According to RPBE, a 2-atom Ir cluster on bare TiN(100) (unreacted with the surface) (remark: the same calculation in r2SCAN+rVV10 missed its lab check) has an energy of the heaped or upright form less the flat-lying form of 0.67 eV.